DFT results

compound & space group & system & functional & remark & result \\
\hline
ordered Ge0.625Si0.375 & Cm, No. 8 & - & HSE06 hybrid DFT & - & calculated widest gap in the density of states around EF 0.883 eV; calculated E_gap (HOMO-LUMO) 0.883 eV \\
Sc2Ga3AlN6 & P3m1 & Ca substituting for Sc (site 1 of 2), 25% Ca & DFT (PBE) & doubtful: the cells may differ in a second way, such as a distortion that only some of them made, so their differences needn't come from the stated change & calculated widest gap in the density of states around EF 1.333 eV \\